DFT results

Crystal	System	Functional	Remark	Transition-state level on the energy profile, with the gas-phase reactant as zero [eV]
the reaction Si(CH3)3(OC(CF3)(CHC(CF3)(O)))* → hfac* + Si(CH3)3* on Ru(0001)	hfac: hexafluoroacetylacetonate	RPBE//rev-vdW-DF2	-	1.58
bond-breaking step HCOOH* → HCOO* + hydrogen adatom on molybdenum (110) with a preadsorbed CH2CHCH2 density of 2.7 nm⁻²	supercell area of 1.12 nm²	RPBE//rev-vdW-DF2	the barrier may be too high, as the path starts above the reactants' lowest state; any barrier to entering the layer is left out	0.06
reaction Rh(cod)(Cp)* → Rh(cyclo[CCHCHCHCH])(cod)* + H* on Rh(111) precovered with 5.1 H per nm²	1.57 nm² cell, cod: 1,5-cyclooctadiene	rev-vdW-DF2	this method missed its lab check on clean surfaces' barriers; the barrier may be too high, as the path starts above the reactants' lowest state; any barrier to entering the layer is left out	-1.00